{"compound": "methylated a-SiO₂ slab modeling SiOCH, bearing 2.8 Si-CH₃ groups and 1.4 OH groups per nm²", "system": "reaction tBuCOOH → O2CtBu* + H* (by O-H scission, opening one of the surface's Si-O bonds; tBuCOOH = pivalic acid), 1.45 nm² slab cell, gas phase at 10 Pa", "method": "transition-state theory on optB88-vdW//r2SCAN+rVV10", "remark": "r2SCAN+rVV10 missed its lab check on sticking probabilities; one patch of a glass that a learned potential made; the slab may have a lower form; with estimated vibrations", "log10[k(250 °C)/s⁻¹] for the adsorbed precursor state reacting": 1.7}
{"compound": "Al:ZrO₂ in the antipolar Pbca phase, 6.25 cation% Al, with compensating V_O on 1.56% of O sites", "system": "+1% biaxial strain relative to the polar phase's (111) plane, lowest-energy orientation for this phase, one Zr₃₀Al₂O₆₃ SQS cell", "method": "PBEsol", "remark": "not checked against measurements", "short lattice constant of the pseudocubic cell [Å]": 5.055, "intermediate edge length of the pseudocubic cell [Å]": 5.080, "largest pseudocubic lattice parameter [Å]": 5.247}
{"compound": "hydrogenated amorphous silicon carbon nitride (SiCN:H) with 21 at.% H (model composition Si₄₆N₃₂C₂₆H₂₈)", "system": "one Ne atom", "method": "r2SCAN on r2SCAN+rVV10 geometries", "remark": "not checked against measurements; the glass is a bond-switching model; in some cells the top is approximate, as no saddle converged", "median permeation barrier over 5 cells (highest point on the lowest-barrier path through the glass, relative to the free gas) [eV]": 1.09}
{"compound": "LaAlO₃ with the perovskite structure", "system": "(110) thin film, 0% in-plane biaxial strain, R3̄c, pseudocubic setting with a ≤ b, single domain, clamped cell, 0 K", "method": "r2SCAN+rVV10 with PBEsol's Born charges and ε∞", "remark": "not checked against measurements; its symmetry isn't settled", "smallest principal component of the static permittivity tensor": 25.3, "intermediate principal value of the static permittivity tensor": 25.4, "largest principal static dielectric constant": 27.9}
{"compound": "ordered inverse spinel dizinc stannate", "space_group": "P4₁22, #91", "system": "P incorporated on the Zn sublattice, 4c Wyckoff site, 4 O neighbors, mean distance 1.99 Å", "method": "r2SCAN with HSE06 band edges", "remark": "a further charge may be stable", "most positive stable charge state [e]": 3, "q_min (lowest stable charge state) [e]": 2}
{"compound": "amorphous indium gallium zinc oxide with an atomic ratio of In:Ga:Zn = 4:1:1", "system": "O atom (bonded to 3 In; 3.07 Å from the defect) at interstitial H (charge +1; as a hydroxyl; nearest metals In at 2.7 Å, In at 2.8 Å, In at 2.9 Å, In at 3.0 Å and In at 3.1 Å)", "method": "HSE06 on r2SCAN geometries", "remark": "such values missed their lab check; a learned potential made the glass; includes a lasting rearrangement of the glass", "¹⁷O quadrupolar coupling constant C_Q [MHz]": 5.39}
{"compound": "an adlayer of C2H5 on Al-terminated RuAl(100)", "system": "1.07 nm² cell", "method": "r2SCAN+rVV10//rev-vdW-DF2", "remark": "not checked against measurements", "mean energy of formation per adsorbate from CH₄(g) and H₂(g) at 0.9 per nm² [eV]": 0.96, "mean energy of formation per adsorbate from CH₄(g) and H₂(g) at 2.8 per nm² [eV]": 0.96, "mean energy of formation per adsorbate from CH₄(g) and H₂(g) at 3.7 per nm² [eV]": 0.96, "mean energy of formation per adsorbate from CH₄(g) and H₂(g) at 4.7 per nm² [eV]": 0.99, "mean energy of formation per adsorbate from CH₄(g) and H₂(g) at 5.6 per nm² [eV]": 1.04, "mean energy of formation per adsorbate from CH₄(g) and H₂(g) at 6.5 per nm² [eV]": 1.19}
{"compound": "reaction Mo((CH3)3CN)2(N(CH3)2)2(g) + 6 SiH2Cl2(g) → MoSi2(s) + 2 CH3C(CH2)CH3(g) + 4 SiHCl3(g) + 2 CH3NCH2(g) + 6 H2(g) + N2(g)", "method": "ωB97M(2) with measured sublimation enthalpies and rev-vdW-DF2's formation energy of the solid", "remark": "the same calculation in ωB97M-V missed its lab check", "ΔH_rxn(298 K) [eV]": 0.65}
{"compound": "dissociation of ZrCl(OH)₃ into Zr(OH)₃ and Cl in the gas phase", "method": "ωB97M-V//ωB97X-D3(BJ)", "remark": "not checked against measurements", "D_0 [eV]": 5.15}
{"compound": "low-density amorphous structure of InGaZnO₄ at 5.24 grams per cubic centimetre", "system": "In atom (neighbours O at 2.11, 2.12, 2.14, 2.19, 2.24 and 2.36 Å; nearest metal Ga at 3.00 Å; 5.23 Å from the defect) at an O vacancy (charge +1; the missing O was bonded to 1 In and 2 Zn; nearest metals Zn at 1.7 Å, In at 2.2 Å, Zn at 2.3 Å, Zn at 3.7 Å and In at 4.0 Å)", "method": "LAK on r2SCAN geometries", "remark": "not checked against measurements; a learned potential made the glass; the isotropic part lacks core polarization; this form is never the stable one in HSE06", "isotropic hyperfine interaction with the indium-115 nucleus [MHz]": 96.0, "principal value of A(¹¹⁵In) with the smallest magnitude [MHz]": 91.0, "middle eigenvalue of the In-115 hyperfine matrix (ordered by magnitude) [MHz]": 92.0, "¹¹⁵In HFCC (largest-magnitude principal component) [MHz]": 105}
{"compound": "one Sr atom on free-standing pristine monolayer 1T-ZrS2", "method": "RPBE on r2SCAN+rVV10 geometries", "remark": "the same calculation in r2SCAN+rVV10 missed its lab check; may not be converged", "energy at the penetration transition state, referenced to the free atom [eV]": 1.47}
{"compound": "bare Si(100) in the p(2×2) buckled-dimer reconstruction", "system": "B atom (bonded to 3 Cl, and to Si of the surface) of intact adsorbed BCl3, θ = 0.85 nm⁻²", "method": "r2SCAN on r2SCAN+rVV10 geometries", "remark": "at best metastable, as a reacted form is lower", "ground-state Bader charge of B [e]": 1.22, "B Bader charge (core-hole state, incl. hole charge) [e]": -0.07, "screening electrons gained by the adsorbate with the core hole (Bader count, which overstates charge transfer)": 0.71}
{"compound": "HfF4(100)", "system": "reaction Hf(CH3COO)3* + F* → Hf vacancy + HfF(CH3COO)3(g) at a top Hf atom (originally bonded to 6 F), 1.52 nm² cell", "method": "ωB97M-V//r2SCAN+rVV10", "remark": "not checked against measurements", "ΔE_des of the etch product [eV]": 5.65}
{"compound": "a regular Ga-O bond near the interface of amorphous Al2O3 on amorphous InGa3Zn2O8", "system": "0.9 Å into the amorphous InGa3Zn2O8 from interface 2, total charge 0, reaction: Ga-O + H2 → Ga-H + H-O", "method": "r2SCAN + harmonic transition-state theory", "remark": "one path at one site in one model; only H's modes are counted; no tunnelling; not checked against measurements", "KIE (kH/kD) of the forward reaction at 125 °C": 1.7, "KIE (kH/kD) of the forward reaction at 400 °C": 1.8, "reverse H/D kinetic isotope effect at 125 °C": 2.7, "reverse H/D kinetic isotope effect at 400 °C": 2.0}
{"compound": "gaseous TaCl4(OEt)⁺", "system": "doublet, cation of: tetrachloro(ethoxo)tantalum", "method": "ωB97X-D3(BJ)", "maximum bond angle θ(Cl-Ta-O) [deg]": 106}
{"compound": "gaseous EtC≡CEt", "system": "name: 3-hexyne", "method": "ωB97M-V//ωB97X-D3(BJ)", "ΔE_relax (cation, neutral geometry → cation geometry) [eV]": -0.17}
{"compound": "rutile TiO2 with 1 Si for Ti in 8 formula units", "system": "(110) film at +2% biaxial strain, space group P1, the ideal rutile cell's axes a ≤ b", "method": "PBEsol", "remark": "not checked against measurements; for one orientation of the dopants", "a-axis length [Å]": 4.567, "unit cell parameter b [Å]": 4.569, "lattice parameter c [Å]": 2.972, "V_cell/Z [Å^3]": 30.99, "max(abs(α − 90°), abs(β − 90°), abs(γ − 90°)) [deg]": 1.5}
{"compound": "a free-standing (010) film of 3 cation layers cut from monoclinic (P21/c) Hf0.5Zr0.5O2", "system": "Hf and Zr in alternate planes, bare", "method": "r2SCAN+rVV10", "remark": "not checked against measurements; it may have no barrier to the lower form; only metastable", "longitudinal surface stress along the 5.11 Å edge of the surface cell (negative if compressive) [N/m]": -1.76, "surface stress σs perpendicular to the 5.11 Å cell vector (negative if compressive) [N/m]": 1.25, "absolute in-plane shear surface stress parallel to the 5.11 Å cell edge [N/m]": 1.34}
{"compound": "single gas-phase pair of neutral P and Rh atoms", "system": "lowest electronic state found, unrestricted calculation", "method": "scalar-relativistic r2SCAN", "excess of α over β electrons at an interatomic distance of 0.2 Å": 0.00, "excess of α over β electrons at an interatomic distance of 0.25 Å": 0.00, "excess of α over β electrons at an interatomic distance of 0.3 Å": 0.00, "excess of α over β electrons at an interatomic distance of 0.35 Å": 2, "excess of α over β electrons at an interatomic distance of 0.4 Å": 2, "excess of α over β electrons at an interatomic distance of 0.45 Å": 2}
{"compound": "bare monoclinic-phase HfO₂ (1̄11) substrate", "system": "N atom (bonded to N) of intact adsorbed N2O, θ = 0.76 nm⁻²", "method": "HSE06 ΔSCF on r2SCAN+rVV10 geometries", "remark": "its lab check passed, but had no case like this; less sure, as electrons probably drifted into a level that the hole pulls down", "N 1s XPS binding energy referred to the vacuum level of the surface before adsorption and calibrated to a single measured peak [eV]": 407.91}
{"compound": "W:Hf₀.₅Zr₀.₅O₂, monoclinic P21/c, with W on 6.25% and compensating vacancies on 3.12% of the cation sites", "system": "fully relaxed Zr₁₅Hf₁₄W₂O₆₄ supercell, one special quasi-random structure", "method": "PBEsol", "remark": "not checked against measurements", "ΔE vs. Pca2_1 [meV per formula unit]": -48.4}
{"compound": "gaseous TaOCl⁻", "system": "doublet, anion of: chlorooxotantalum", "method": "ωB97M-V//ωB97X-D3(BJ)", "relative electronic energy of the quartet state (doublet = 0) [eV]": 0.43}
{"compound": "4H-SiC", "space_group": "P63mc", "system": "N on C's site next to O on C's site, 4H polytype, charge 0, spin 1/2, on the hexagonal site of C and the quasi-cubic site of C, about Cs symmetry, nucleus: Si with 4 C at 1.87 to 1.90 Å, 3.1 Å from the atom with the most spin, mean of 2 alike", "method": "PBEsol on HSE06 geometries", "remark": "this charge is never the stable one", "net unpaired spin inside the atomic Voronoi polyhedron [electrons]": 0.012}
{"compound": "wurtzite-structure AlN with 41.7% of its cation sites occupied by In", "system": "0 GPa, one Al₂₈In₂₀N₄₈ quasirandom supercell, lowest of the unconstrained ferroelectric switching paths found, 48 formula units", "method": "PBEsol", "remark": "not checked against measurements", "switching barrier Eb [meV per formula unit]": 91.5}
{"compound": "cubic Y2O3", "space_group": "Ia-3", "system": "vacancy of O, charge -1, spin 1/2, about C1 symmetry, nucleus: Y with 5 O at 2.25 to 2.37 Å, with the most spin", "method": "DD-PBE0 on HSE06 geometries", "net unpaired spin inside the atomic Voronoi polyhedron [electrons]": 0.263}
{"compound": "amorphous Si₃N₄ bearing 4.3 NH₂ groups and 4.3 NH groups per square nanometer", "system": "Sn atom (bonded to 4 N, and to N of the surface) of intact adsorbed Sn(NMe2)4, θ = 0.86 nm⁻²", "method": "r2SCAN ΔSCF on r2SCAN+rVV10 geometries", "remark": "not checked against measurements; one small patch, and a learned potential made the glass; the surface is metastable, as it has a lower form; partly dissociated, with a bond stretched by over 18%; a bond of the surface opens; less sure, as electrons probably drifted into a level that the hole pulls down", "core-level Sn 3d5/2 binding-energy shift (relative to Sn bonded to 4 N in gaseous Sn(NMe2)4) [eV]": -0.50, "final-state (screening) part of the Sn 3d5/2 shift (relative to Sn bonded to 4 N in gaseous Sn(NMe2)4) [eV]": -1.02}
{"compound": "reaction CoCp2(g) + 2 Al(CH3)2Cl(g) + 6 H2(g) → CoAl(s) + Al(CH3)Cl2(g) + 2 CH3CHCH2(g) + 2 C2H4(g) + CH3(g) + 2 CH4(g)", "method": "r2SCAN+rVV10//rev-vdW-DF2", "remark": "this method missed its lab check, putting depositions too far uphill", "ΔE_elec of reaction [eV]": -2.97, "ΔrG at 200 °C, pi = 1 bar for every gas [eV]": -1.86, "ΔrG at 300 °C, pi = 1 bar for every gas [eV]": -1.82, "ΔrG at 400 °C, pi = 1 bar for every gas [eV]": -1.75}
{"compound": "antiparallel bilayer of ZrSe2 with its upper layer shifted 5/12 of the cell's long diagonal from AbC CbA stacking", "system": "under a vertical pressure of 1 GPa, sites lettered from the bottom, anions in capitals, AbC AcB is at 1/3", "method": "r2SCAN+rVV10", "remark": "not checked against measurements", "enthalpy difference ΔH with respect to the AbC AcB stacking order [meV per unit cell]": 10.82, "interlayer distance between facing atomic planes [Å]": 3.064, "electrostatic potential step Δφ across the slab (vacuum above minus below) [mV]": 50.9}
{"compound": "wurtzite gallium mononitride", "space_group": "P6₃mc, #186", "system": "W interstitial defect, charge +3, spin 1/2, about Cs symmetry, nucleus: Ga with 4 N at 1.88 to 2.10 Å and 1 Ga at 2.49 Å, 3.75 Å from the atom with the most spin, mean of 2 alike", "method": "HSE06", "remark": "the isotropic part lacks core polarization", "⁶⁹Ga A-tensor eigenvalue of least magnitude [MHz]": 25.4, "intermediate-magnitude principal value of the ⁶⁹Ga hyperfine tensor [MHz]": 25.9, "principal value of A(⁶⁹Ga) with the greatest magnitude [MHz]": 29.9}
{"compound": "aqueous cleavage of the Si-O bond of Si(OH)3-OH by NH2OH (by its O)", "system": "3 extra explicit H2O, [etchant] = 1 M, associative alternative to the lowest pathway found", "method": "DLPNO-CCSD(T)/CBS//B3LYP-D4 plus ωB97M-V/SMD solvation", "remark": "this method missed its lab check; a structure keeps a stray imaginary mode", "Gibbs free energy barrier at 25 °C (largest rise from the reactants or any preceding minimum) [kJ mol⁻¹]": 80.6}
{"compound": "Σ9 (221)[1-10] symmetric tilt grain boundary in CsCl-type NiAl", "system": "uniaxial tensile strain along the GB normal, no Poisson contraction, 0 K, 56-site bicrystal, narrowest width 4.0 Å, GB separation 14 Å, cutoff energy 450 eV", "method": "PBEsol", "remark": "not checked against measurements; a lower structure of the boundary may exist; usually a few % past an instability", "maximum normal stress in a first-principles tensile test [GPa]": 22.3}
{"compound": "near-interface regular Hf–O bond, a-HfO₂ on a-SiO₂", "system": "2.1 Å into the amorphous HfO2 from interface 1, total charge 0, reaction: among the atoms of Hf-O + NH3, a step that breaks Hf-O, Hf-O, Hf-O, Hf-O, Hf-O, Hf-O, Hf-O and N-H and forms Hf-O, Hf-N, Hf-O and O-H", "method": "HISS", "remark": "one path at one site in one model; an end point may not be fully relaxed; not checked against measurements", "IS energy referenced to the separated reactants, neutral site and gas-phase NH₃ [eV]": -0.20, "formation energy of the final state from the neutral site and gas-phase NH₃ [eV]": 2.38}